DFT-LDA run on WMoGe2Si2 (P4/mmm) finished: mean density of states in a window of roughly ±0.4 eV centred on EF = 0.200 states/eV per atom
BEEF-vdW run on Ni4AuAgIn6 (P2/m), neutral Ag-on-Ni antisite (Ag_Ni) (site 3 of 4), 36-atom supercell finished: mean density of states in a window of roughly ±0.4 eV centred on EF = 0.442 states/eV per atom
HISS run on Ta5Si3N (P6_3/mcm), neutral Si vacancy (V_Si), 36-atom supercell finished: mean density of states in a window of roughly ±0.4 eV centred on EF = 0.314 states/eV per atom
hybrid DFT (HSE06) run on MgLaSb2 (P4/nmm), neutral Mg vacancy (V_Mg), 32-atom supercell finished: mean density of states in a window of roughly ±0.4 eV centred on EF = 0.293 states/eV per atom
HISS run on YbNi2Si2 (I4/mmm) finished: mean density of states in a window of roughly ±0.4 eV centred on EF = 0.465 states/eV per atom
rMS-RPBEl run on PtPd3Al3Si (R3), Ni substituting for Pt, 1 in 4 finished: mean density of states in a window of roughly ±0.4 eV centred on EF = 0.246 states/eV per atom
hybrid DFT (HSE06) run on SrAgO2 (P4/mmm) finished: mean density of states in a window of roughly ±0.4 eV centred on EF = 0.120 states/eV per atom
DFT (r2SCAN) run on Cu5AuSn2 (Amm2), As substituting for Sn (site 2 of 2), 25% As finished: mean density of states in a window of roughly ±0.4 eV centred on EF = 0.272 states/eV per atom
OFR2 run on B2 IrAl (Pm-3m), Sn substituting for Ir, 1 in 16 finished: mean density of states in a window of roughly ±0.4 eV centred on EF = 0.387 states/eV per atom
DFT (PBEsol) run on NiAl4 (I4/mmm), neutral Ni vacancy (V_Ni), 45-atom supercell (remark: doubtful) finished: mean density of states in a window of roughly ±0.4 eV centred on EF = 0.384 states/eV per atom
DFT (PBEsol) run on TiCoCu (P4/nmm), Cu-site Pd (Pd_Cu), substituted fraction x = 1/8 finished: mean density of states in a window of roughly ±0.4 eV centred on EF = 0.782 states/eV per atom, spin polarization around the Fermi energy = -31.54 %, total magnetic moment per cell = 5.62 Bohr magnetons, largest local magnetic moment (spin contribution) = 1.158 Bohr magnetons
vdW-DF run on MgPt5As (P4/mmm), As-site Sb (Sb_As), substituted fraction x = 1/4 finished: mean density of states in a window of roughly ±0.4 eV centred on EF = 0.451 states/eV per atom
r²SCAN+rVV10 run on PbPdO2 (Imma) finished: mean density of states in a window of roughly ±0.4 eV centred on EF = 0.071 states/eV per atom
HSE12s run on NbSe2 (P-6m2), Nb-site Ir (Ir_Nb) (site 1 of 3), substituted fraction x = 1/12 finished: mean density of states in a window of roughly ±0.4 eV centred on EF = 0.601 states/eV per atom
HISS+SOC run on Sc2BiTe (C2/m) finished: mean density of states in a window of roughly ±0.4 eV centred on EF = 0.447 states/eV per atom
MS-B86bl run on YGaAl2 (P4/mmm) finished: mean density of states in a window of roughly ±0.4 eV centred on EF = 0.342 states/eV per atom
r²SCAN+rVV10 run on Ag2IrF6 (P-31m) finished: mean density of states in a window of roughly ±0.4 eV centred on EF = 0.486 states/eV per atom, spin polarization around the Fermi energy = -73.02 %, largest local magnetic moment (spin contribution) = 0.531 Bohr magnetons
optPBE-vdW run on Nb4NiPdS8 (P-1) finished: mean density of states in a window of roughly ±0.4 eV centred on EF = 0.613 states/eV per atom
optB88-vdW run on Cu3AlS4 (I-42m), neutral Cu vacancy (site 2 of 2), 40-atom cell finished: mean density of states in a window of roughly ±0.4 eV centred on EF = 0.644 states/eV per atom
DFT (PBEsol) run on ZrMn2Pd9 (P4/mmm), neutral Mn vacancy (V_Mn), 24-atom supercell finished: mean density of states in a window of roughly ±0.4 eV centred on EF = 0.845 states/eV per atom, spin polarization around the Fermi energy = 5.03 %, total magnetic moment per cell = 12.11 Bohr magnetons, largest local magnetic moment (spin contribution) = 3.920 Bohr magnetons
DFT (r2SCAN) run on Mg15Sc (P-6m2), neutral interstitial H (H_i), 48-atom supercell finished: mean density of states in a window of roughly ±0.4 eV centred on EF = 0.447 states/eV per atom
AM05 run on MoPd6Zn (P4/mmm) finished: mean density of states in a window of roughly ±0.4 eV centred on EF = 0.635 states/eV per atom
HSE12s run on LaPt2Ag3 (P6/mmm), neutral La vacancy (V_La), 36-atom supercell finished: mean density of states in a window of roughly ±0.4 eV centred on EF = 0.274 states/eV per atom
vdW-DF3-opt1 run on Au4Cu (I4/mmm), Au-site In (In_Au) (next to 8 Au and 4 Cu), substituted fraction x = 1/20 (remark: doubtful: the k-mesh, or the interpolation on it, may be too coarse) finished: mean density of states in a window of roughly ±0.4 eV centred on EF = 0.282 states/eV per atom
DFT (r2SCAN) run on ZrNbSn2S8 (Pm), Sn-site In (In_Sn) (site 2 of 2), substituted fraction x = 1/8 finished: mean density of states in a window of roughly ±0.4 eV centred on EF = 0.194 states/eV per atom
DFT (r2SCAN) run on BaMg2AgGe (I4mm), Zn substituting for Ge, 1 in 5 finished: mean density of states in a window of roughly ±0.4 eV centred on EF = 0.477 states/eV per atom
hybrid DFT (HSE06) run on YRu2Ga2B (P4/mmm) finished: mean density of states in a window of roughly ±0.4 eV centred on EF = 0.261 states/eV per atom
MS-PBEl run on Mg2Pd (I4_1/amd), neutral Mg vacancy (V_Mg) (6-fold site), 48-atom supercell finished: mean density of states in a window of roughly ±0.4 eV centred on EF = 0.387 states/eV per atom
rMS-RPBEl run on Ba5Al5Sn (P-6m2), Al-site Hg (Hg_Al) (4-fold site), substituted fraction x = 1/20 finished: mean density of states in a window of roughly ±0.4 eV centred on EF = 0.388 states/eV per atom
HSE03 run on BaAg2BiAs (P4/nmm), Ba-site Sr (Sr_Ba), substituted fraction x = 1/8 finished: mean density of states in a window of roughly ±0.4 eV centred on EF = 0.220 states/eV per atom
DFT (r2SCAN) run on MnPt3 (P63/mmc), Cr substituting for Mn, 25% Cr finished: mean density of states in a window of roughly ±0.4 eV centred on EF = 0.932 states/eV per atom, spin polarization around the Fermi energy = 24.07 %, total magnetic moment per cell = 17.45 Bohr magnetons, largest local magnetic moment (spin contribution) = 4.093 Bohr magnetons
DFT-LDA run on TiMo2VS8 (P3m1), Mo-site Sc (Sc_Mo) (site 1 of 2), substituted fraction x = 1/6 finished: mean density of states in a window of roughly ±0.4 eV centred on EF = 0.418 states/eV per atom, spin polarization around the Fermi energy = -7.11 %, total magnetic moment per cell = 2.03 Bohr magnetons, largest local magnetic moment (spin contribution) = 0.677 Bohr magnetons